First-principles data

formula; space group; case; theory; cell volume per atom [Å³/atom]
GeBiSbTe₄; I4̄m2, No. 119; -; PET-MAD-S 1.6 (machine-learned potential); 32.6
ordered AlP₀.₅As₀.₅; R3m, No. 160; -; r2SCAN; 21.7
Al2S3; R-3c; -; PET-OMAD-S (machine-learned potential); 17.1
La₂TaSbO₈; Cm, No. 8; under biaxial strain of +2% in the (010) plane; PET-OMAD-S+D3(BJ) (machine-learned potential); 14.2
CuPt-ordered Ga₀.₅Al₀.₅As; -; at 0.5 GPa; MACE-MPA-0 (machine-learned potential); 23.4
ordered Al₀.₅Ga₀.₅N; P3m1, No. 156; -; PBE; 11.2
KLiSnN2; P-4m2; -; PBE; 17.6
HfZr3Ti2N6; P-3m1; +2% uniaxial strain along [11-20]; SevenNet-l3i5 (machine-learned potential); 11.4